Calculated properties

α-gallium mononitride, indium-for-gallium substitution adjacent to the nitrogen vacancy, charge +2, spin 1/2, about Cs symmetry, nucleus: Ga with 4 N at 1.94 to 1.95 Å, 3.29 Å from the atom with the most spin, mean of 2 alike; hybrid DFT (HSE06) (remark: the sign means little, as η is near 1); C_Q(⁶⁹Ga): 5.34 MHz; η: 0.96
monoclinic gallium sesquioxide, tungsten-for-gallium substitution, charge 0, spin 3/2, on the Ga site with 6 O at a mean 2.00 Å, about Cs symmetry, nucleus: Ga with 4 O at 1.83 to 1.87 Å, 3.43 Å from the atom with the most spin, mean of 2 alike; r²SCAN on HSE06 geometries; C_Q(⁶⁹Ga): 15.0 MHz; Voronoi spin population of the atom: 0.004 electrons